Computed values

When a neutral Zn-on-Cu antisite (14-fold site) in TaCu3Zn2 (space group P4/mmm) (24-atom cell) is calculated with r²SCAN, the density of states within about 0.4 eV of the Fermi level is 0.366 states/eV per atom.